Simulation summary

Q: What does LAK on r2SCAN geometries give for an O atom (neighbours Ga at 1.93 Å (which has 5 O), Zn at 2.00 Å (4 O), Ga at 2.00 Å (5 O), In at 2.32 Å (6 O); 2.28 Å from the defect) at an O vacancy holding one H (charge -1; as H on metal; the missing O was bonded to 1 In, 1 Ga and 2 Zn; nearest metals Zn at 1.6 Å, Zn at 1.9 Å, Ga at 2.2 Å, In at 2.6 Å and Ga at 3.0 Å) in a-InGaZnO4 (cooling rate 3 K/ps) (remark: such values missed their lab check; a learned potential made the glass; metals trap two of the electrons, and in HSE06 such forms are almost never as stable as charge +1)?
A: The quadrupole coupling C_Q of ¹⁷O is 2.00 MHz and the field-gradient asymmetry η is 0.39.